Simulation summary

Task: estimate the HSE06+D3 result for Ga₃In₅Se₇S in P3m1 (P = 0.5 GPa).
Answer: volume 27 Å³/atom

Task: estimate the DD-r2SCANH+SOC result for C₄H₆N₂Te₂Si in Pmmn (P = 1 GPa).
Answer: calculated band gap 4.5 eV

Task: estimate the GFN1-xTB (tight binding) result for ZrW₃S₇Te in P3m1 (-1.6% biaxial strain parallel to (0001)).
Answer: calculated band gap 0.2 eV

Task: estimate the PBEsol result for WMo2VO8 in P2/m.
Answer: volume 11 Å³/atom

Task: estimate the TM result for the niobium tungsten selenide NbWSe₅ in P2₁/m (+2.4% biaxial strain parallel to (100)).
Answer: density of states within about 0.4 eV of the Fermi level 0.207 states/eV per atom

Task: estimate the SCAN result for SrRuTeO6 in P312 (remark: doubtful).
Answer: electron effective mass 3.18 m_e

Q: What does SevenNet-0+D3(BJ) (machine-learned potential) give for the sodium lanthanum hafnium oxide NaLaHf₂O₆ in R3?
A: The formation energy is -3.4 eV/atom.

Q: What does r2SCAN give for Ti₆ZrC₂N₅ in Cm (ε_[010] = -2%, uniaxial)?
A: The volume is 10 Å³/atom.

Task: estimate the MACE-MPA-0 (machine-learned potential) result for the zirconium titanium cobalt germanide Zr₃TiCo₄Ge₄ in Pm (ε_[100] = +2.4%, uniaxial).
Answer: volume 15 Å³/atom

Task: estimate the HSE06 result for YCo in Cmcm (-3% uniaxial strain along [100], other dimensions held).
Answer: density of states within about 0.2 eV of the Fermi level 0.454 states/eV per atom and mean Fermi velocity 4.225 10⁵ m/s

Task: estimate the vdW-DF result for the magnesium cobalt iron boride MgCoFe₂B in P4/mmm.
Answer: density of states within about 0.2 eV of the Fermi level 0.868 states/eV per atom, spin polarisation near the Fermi level -78.54 % and largest spin moment on one atom 1.886 μB

Task: estimate the AM05 result for the cadmium molybdenum fluoride CdMoF₆ in R-3.
Answer: magnetic moment 0.2 μB/atom